Computed values

## Au2Sr2AsPO8 (No. 38)
r2SCAN+D3(BJ) results
CBM effective mass: 0.45 mₑ

## TaAlPb2O6 (No. 225)
LDA results
CBM effective mass: 0.26 mₑ

## Be2Ge2PBiAs2 (No. 5)
r2SCAN+D3(BJ) results
CBM effective mass: 0.35 mₑ

## Li3AgIn2Cl6 (C2)
r²SCAN results
CBM effective mass: 0.62 mₑ

## Cu2Sc2SeSTe2 (C2)
HISS results
CBM effective mass: 0.46 mₑ

## LiCdP (R-3m)
GGA-PBEsol results
CBM effective mass: 0.11 mₑ

## Lu2S2Te (No. 164)
LDA results
CBM effective mass: 0.34 mₑ

## Sr3Se2Te (No. 164)
r²SCAN results
CBM effective mass: 0.38 mₑ

## Bi4SnS7 (No. 164)
vdW-DF2 results
CBM effective mass: 0.25 mₑ

## ZrSi5C6 (R3)
GGA-PBEsol results
CBM effective mass: 0.46 mₑ

## CdZn2BeSe4 (No. 111)
MN15-L results
CBM effective mass: 0.18 mₑ

## InAl4P3As2 (R3m)
LDA results
CBM effective mass: 0.34 mₑ